{"compound": "InCl", "system": "(001) thin film, about 9 Å thick, with Au for the outermost In", "method": "HSE06", "calculated energy gap [eV]": 3.64}
{"compound": "InB3N2P2", "space_group": "P21/m", "method": "r2SCAN+D3(BJ)", "calculated energy gap [eV]": 0.00}